DFT results

TiCoPtAl (I-4m2); PET-OMat-S (machine-learned potential) (remark: without LO-TO splitting); top zone-centre optical mode 342 cm-1
TaW2Mo (F-43m); PET-OMAD-S (machine-learned potential) (remark: without LO-TO splitting); top zone-centre optical mode 222 cm-1